With DFT-r2SCAN, we obtain for MgPdTeO6 (space group P42nm) a magnetic moment of 0.00 μB/atom.
With the study of a defect in HSE06 (on r2SCAN's structures), we obtain for a fluorine atom occupying an oxygen lattice site in monoclinic Ba$_{2}$Y$_{3}$Si$_{2}$O$_{9}$(BO$_{3}$) (space group P2$_{1}$/m, #11) a dopant donor level below the conduction-band bottom, by HSE06 of 0.87 eV, a defect's acceptor level by HSE06, above the valence-band top of 4.98 eV and a defect's deepest level by HSE06, from the nearer band edge of 0.87 eV.
With r2SCAN+rVV10, we obtain for monoclinic Ca$_{2}$Ag$_{2}$Bi$_{2}$Ge$_{2}$(OH)$_{2}$S$_{7}$ (space group P2$_{1}$/m, #11) a magnetic moment of 0.00 μB/atom.
With r2SCAN+rVV10, we obtain for LaBi6RuO8(NO3)8 (space group Cm) a magnetic moment of 0.00 μB/atom.
Calculations on Y6Al2O (space group Fm-3m) with DFT-r2SCAN yield a largest atomic moment of 0.07 μB, a magnetisation of 0.00 T and a size of the spin polarisation at Fermi level of 0.00 %.
With DFT-r2SCAN, we obtain for KHf2TiN4 (space group R-3m) a density of 8.19 g/cm³, an energy above competing phases of 79 meV/atom, a cohesive energy of 6.29 eV/atom and a states at Fermi level of 0.26 per eV per atom.
Calculations on monoclinic Ca$_{3}$In$_{4}$O$_{9}$(101) (space group C2/m, #12) with r2SCAN+rVV10 yield a surface energy of 1.52 J/m2.
With the study of doping limits (r2SCAN+rVV10, against HSE06's band edges), we obtain for monoclinic DyY$_{3}$S$_{6}$ (space group P2$_{1}$/m, #11) a p-type doping limit above the valence-band top of 0.07 eV and a n-type doping limit below the conduction-band bottom of -1.57 eV.
With r2SCANh, we obtain for tetragonal BaCuO$_{2}$ (space group P4$_{2}$/mmc, #131) a magnetic moment of 0.00 μB/atom.
With r2SCAN+rVV10, we obtain for Ta2Te3S (space group P-3m1) a bulk modulus of 40 GPa.
With DFT-r2SCAN, we obtain for tetragonal TiNi$_{5}$Te$_{2}$ (space group I4/mmm, #139) a formation energy of -0.34 eV/atom.
With r2SCANh, we obtain for rhombohedral Ga$_{13}$Al$_{14}$Ge$_{2}$As$_{27}$ (space group R3, #146) a calculated band gap with spin-orbit coupling of 1.24 eV, a density of 4.50 g/cm³ and an energy above competing phases of 27 meV/atom.
With DFT-r2SCAN, we obtain for orthorhombic BaSc$_{2}$Te$_{4}$(130) (space group Cmcm, #63) an ionization potential of 4.62 eV.
Calculations on monoclinic Ag$_{2}$HgGeS$_{4}$ (space group Pc, #7) with DFT-r2SCAN yield a bulk modulus of 57 GPa.
With DFT-r2SCAN, we obtain for monoclinic La$_{5}$NSe$_{4}$(131) (space group C2/m, #12) a surface energy of 0.72 J/m2.
Calculations on a neutral vacancy on the cobalt sublattice in tetragonal CoPt$_{2}$Cu (space group P4/mmm, #123) (Co-rich conditions) with DFT-r2SCAN yield a formation energy of 1.61 eV.
With DFT-HSE06, we obtain for cubic La$_{3}$In$_{2}$Al$_{3}$O$_{12}$ (space group Ia-3d, #230) a calculated band gap of 5.25 eV.
With r2SCAN+rVV10, we obtain for K2Nd18Te21 (space group C2/m) (remark: 4f moments left out) a magnetic moment of 0.00 μB/atom.
Calculations on monoclinic Li$_{7}$Ru$_{6}$O$_{18}$ (space group C2/m, #12) with DFT-HSE06 yield a calculated least direct gap of 1.81 eV.
With DFT-r2SCAN, we obtain for cubic MnAs$_{2}$(210) (space group Pa-3, #205) a surface energy of 0.86 J/m2.
Calculations on tetragonal Ce$_{3}$BiO$_{4}$ (space group P4/mmm, #123) with revTPSS yield a volume of 18.2 Å³/atom.
With r2SCAN+rVV10, we obtain for CsVN2 (space group Fd-3m) a volume of 17.8 Å³/atom.
Calculations on rhombohedral Ba$_{4}$Bi$_{2}$InGaO$_{12}$ (space group R-3, #148) with DFT-r2SCAN yield a magnetic moment of 0.00 μB/atom.
Calculations on rhombohedral AcWN$_{3}$ (space group R3c, #161) with DFT-r2SCAN yield a volume of 13.6 Å³/atom.
Calculations on rhombohedral LaOI (space group R-3m, #166) with DFT-r2SCAN yield a shear modulus of 13 GPa and a Young's modulus of 32 GPa.
Calculations on LiCa2AlAs2Se (space group P2/m) with DFT-r2SCAN yield an electronic permittivity by r2SCAN of 6.99.
Calculations on a single copper impurity atom in rhombohedral Ti$_{2}$CN (space group R-3m, #166) with DFT-PBEsol yield a heat of solution of Cu of 2.87 eV, a heat of solution of Cu at saturation of 2.87 eV, a change of volume by one atom of Cu of 9.6 Å³ and an excess of the heat at saturation over that from the element of 0.00 eV.
Calculations on tetragonal Ba$_{4}$AcAsS$_{4}$ (space group I4/m, #87) with r2SCAN+rVV10 yield a density of 4.96 g/cm³, an energy above competing phases of 33 meV/atom and a cohesive energy of 5.09 eV/atom.
With DFT-r2SCAN, we obtain for orthorhombic Hf$_{2}$GeSi$_{3}$(100) (space group Amm2, #38) a surface energy of 1.44 J/m2.
With r2SCAN+rVV10, we obtain for the (102) surface of HfGe7Si4Se24 (space group P1) a surface energy of 0.52 J/m2.
Calculations on tetragonal CaZr(SO$_{4}$)F$_{4}$ (space group I-4, #82) with r2SCAN+U, scaled to measurement (remark: relaxed in a mixed state, so perhaps too high) yield an energy of Mn²⁺'s emission from r2SCAN+U of 2.71 eV.
Calculations on monoclinic LiCuCdSiSe$_{4}$ (space group P2$_{1}$/c, #14) with DFT-HSE06 yield a calculated band gap of 2.38 eV.